First-principles data

* orthorhombic TiHfSr₃BaO₈ (Amm2): DFT (r2SCAN) theoretical E_gap 2.99 eV
* orthorhombic Cs₂Te₂ (Pbam), start: HSE06: G₀W₀@HSE06 with spin-orbit coupling theoretical E_gap 2.63 eV
* triclinic Nb₂₀GdLi₃O₃₂ (P1): hybrid DFT (HSE06) theoretical E_gap 0.35 eV
* HfZr3TiTcSe12 (P1): hybrid DFT (HSE06) theoretical E_gap 0.72 eV
* rhombohedral WAg₈Sb₇Te₁₆ (R-3m): DFT (r2SCAN) theoretical E_gap 0.00 eV
* monoclinic Al₂₄Ge₅TcO₄₈ (P2/m): PBE0 theoretical E_gap 3.82 eV
* KHf2(AsO4)3 (R-3c): hybrid DFT (HSE06) theoretical E_gap 6.28 eV
* AgMg2AlS4 (I-4): hybrid DFT (HSE06) theoretical E_gap 3.46 eV
* tetragonal Al₆TiSc₂ (I4₁/amd): DFT (r2SCAN) theoretical E_gap 0.00 eV
* rhombohedral InSCl (R3m): HSE06+D3 theoretical E_gap 3.40 eV
* tetragonal Zn₂Cd₅Hg₂Te₃Se₆ (I-4m2): r²SCAN+rVV10 (remark: without spin-orbit coupling) theoretical E_gap 0.23 eV
* Cs2SiI6 (Fm-3m): hybrid DFT (HSE06) theoretical E_gap 1.01 eV
* tetragonal AgNaF₄ (I4/mcm), start: r²SCAN: GW (G₀W₀@r²SCAN) theoretical E_gap 5.08 eV
* monoclinic AlGaSi₂C₂N₂ (Pm): G0W0 with spin-orbit coupling theoretical E_gap 4.17 eV
* monoclinic PtMg₇Cu₁₆Si₈Se₂₄S₈ (Cm): r²SCANh theoretical E_gap 0.84 eV
* tetragonal WBeO₄ (I-4): hybrid DFT (HSE06) theoretical E_gap 6.50 eV
* β-SnF₂: hybrid DFT (HSE06) theoretical E_gap 4.21 eV
* monoclinic LuLaB₂O₆ (P2₁/c): hybrid DFT (HSE06) theoretical E_gap 7.00 eV
* SnCl4 (P21/c): evGW0 theoretical E_gap 6.72 eV
* cubic Bi₂Ca₂O₇ (Fd-3m): DFT (r2SCAN) theoretical E_gap 0.00 eV
* monoclinic In₅ZnMg₆ (P2/m): DFT (r2SCAN) theoretical E_gap 0.00 eV
* triclinic RhAl₇O₁₂ (P-1): hybrid DFT (HSE06) theoretical E_gap 4.59 eV
* SrZn2Ga2N4 (P4/m): hybrid DFT (HSE06) theoretical E_gap 2.30 eV
* tetragonal HgAg₂SiS₄ (I-42m): G0W0 with spin-orbit coupling theoretical E_gap 1.57 eV
* orthorhombic perovskite CrCaO₃: DFT (r2SCAN) theoretical E_gap 0.39 eV
* monoclinic AgNa₅Ge₂Se₇ (C2/c): HSEsol theoretical E_gap 2.09 eV
* tetragonal Zn₂SiS₄ (I-4): DD-RSH-CAM with spin-orbit coupling theoretical E_gap 4.45 eV
* tetragonal SiO₂ (I-42d): hybrid DFT (HSE06) theoretical E_gap 7.86 eV; vs experiment: SiO2 (phase not stated): band gap 9.0 eV (300 K)
* rhombohedral K₂BiBO₆C (R-3m): hybrid DFT (HSE06) theoretical E_gap 4.53 eV
* orthorhombic ZnCa₈Ba₇O₁₆ (Pmn2₁): r²SCAN0 theoretical E_gap 4.53 eV
* orthorhombic Mo₁₇MnS₃₆ (Amm2): HSE06+D3 theoretical E_gap 0.60 eV
* tetragonal ZrHf₂O₆ (P4₂/mnm): hybrid DFT (HSE06) theoretical E_gap 5.52 eV